DFT results

At the HSEsol level, Cs2SnBr2Cl4 [I4/mmm] (remark: doubtful: it includes the strain energy of another functional's geometry) shows a ΔH_mix relative to Cs₂SnCl₆ (Fm3̄m) and Cs₂SnBr₆ (Fm3̄m) of 3.347 meV per atom.

According to DFT-r2SCAN, Cs₂SnBr₅Cl [I4mm] has a ΔH_mix relative to Cs₂SnCl₆ (Fm3̄m) and Cs₂SnBr₆ (Fm3̄m) of 2.489 meV per atom.